{"compound": "trigonal Al5NiLa3", "space_group": "P31m", "system": "neutral Al vacancy (VAl) (6-fold site), relative to the pure elements, supercell of 27 atoms", "method": "HSE06", "remark": "doubtful: it includes the strain energy of another functional's geometry", "E_f [eV]": 2.0}
{"compound": "orthorhombic SnPb2S3 (0 0 1)", "space_group": "Immm", "system": "12.4 Å thick layer", "method": "r2SCAN", "ionization potential [eV]": 4.0}
{"compound": "vacancy-ordered double perovskite rubidium hexabromopalladate(IV)", "system": "(1 1 0)-oriented surface, 10.9 Å thick layer", "method": "HSE06", "computed smallest valence-to-conduction band gap at the same k-point [eV]": 1.709}
{"compound": "Ti3SiO8", "space_group": "P2/m", "method": "LC-ωPBE", "computed maximum bandgap in the neighbourhood of the Fermi energy [eV]": 8.560, "computed E_gap (HOMO-LUMO) [eV]": 8.560}